Crystal, Symmetry, Functional, Remark, Result
orthorhombic gallium ferrite, -, r2SCAN, not an altermagnet, maximum spin polarization of the current over all directions 0.00 %; maximum altermagnetic spin splitting 0.00 eV; mean altermagnetic band splitting 0.000 eV
aluminum vanadium oxide Al4V2O9, "P-3c1, #165", r²SCAN+U, -, computed E_gap 1.5 eV